{"compound": "reaction Ru(tmm)(CO)3* → Ru(tmm)(CO)2* + CO* on Ru(0001) precovered with 1.9 tmm per nm²", "system": "1.59 nm² cell, tmm: trimethylenemethane", "method": "harmonic transition-state theory on optB88-vdW//rev-vdW-DF2", "remark": "the same calculation in rev-vdW-DF2 missed its lab check on clean surfaces' barriers; may be too fast, as any rise to the separated fragments isn't counted", "log10 k_fwd (s⁻¹) at 200 °C": 11.7, "log10 k_fwd (s⁻¹) at 300 °C": 11.8, "log10 k_fwd (s⁻¹) at 400 °C": 12.0, "log10 γ (reaction probability per gas-phase collision with the surface, no blocking by the layer, 300 °C)": 0.0}